DFT results

the Al dopant in an asymmetrical Σ9 [1-10] (111)/(-1-15) tilt grain boundary of FCC Cu (Cu-site substitution, d = 3.2 Å from the GB plane, GB area per solute 1.00 nm²) was studied in r2SCAN (remark: this method missed its lab check), where its impurity segregation energy with respect to the substitutional position in bulk Cu (negative = attractive) equals -0.03 eV.